Computed values

## Pb4SnS5 (I4/mmm)
DFT (PBE) results
enthalpy of formation: -0.5 eV atom⁻¹

## F₄MgNi (Cmmm)
DFT (PBEsol) results
enthalpy of formation: -2.6 eV atom⁻¹

## Al₂CuNi (P4mm)
DFT (PBE) results
enthalpy of formation: -0.3 eV atom⁻¹

## copper indium ditelluride (R3m)
PET-MAD-S 1.6 (machine-learned potential) results
enthalpy of formation: -0.3 eV atom⁻¹
measured: CuInTe2 (I-42d): formation enthalpy = -107.1 kJ/mol

## CdMg₂Se₄Zn (Cm)
DFT (PBEsol) results
remark: doubtful: it includes the strain energy of another functional's geometry
enthalpy of formation: -0.9 eV atom⁻¹

## HgZnSe2 (C2/m)
PET-OMat-S (machine-learned potential) results
remark: doubtful: it includes the strain energy of another functional's geometry
enthalpy of formation: -0.2 eV atom⁻¹

## Heusler AlCu₂Zr
DFT (PBE) results
enthalpy of formation: -0.4 eV atom⁻¹

## BiSbSeTe2 (Cm)
optB88-vdW results
remark: doubtful: it includes the strain energy of another functional's geometry
enthalpy of formation: -0.2 eV atom⁻¹

## lanthanum lutetium oxide (C2/m)
MACE-MPA-0+D3(BJ) (machine-learned potential) results
enthalpy of formation: -3.7 eV atom⁻¹

## lanthanum aluminum germanide (I4₁md)
r²SCAN+D3(BJ) results
remark: doubtful: it includes the strain energy of another functional's geometry
enthalpy of formation: -0.8 eV atom⁻¹

## GaMnPt (F4̄3m)
PET-OMat-S (machine-learned potential) results
remark: not the ground state
enthalpy of formation: -0.3 eV atom⁻¹

## ReGa3 (P42/mnm)
PET-OMat-S (machine-learned potential) results
enthalpy of formation: -0.1 eV atom⁻¹

## Cs₂NiP₂ (Cmcm)
DFT (PBE) results
enthalpy of formation: -0.5 eV atom⁻¹

## Ga6PAs2Sb3 (Pm)
PET-MAD-S 1.6 (machine-learned potential) results
enthalpy of formation: -0.3 eV atom⁻¹

## Pb₄S₂SeTe (Pm)
r²SCAN+rVV10 results
enthalpy of formation: -0.6 eV atom⁻¹

## AgAuSn8 (C222)
DFT (PBEsol) results
enthalpy of formation: -0.1 eV atom⁻¹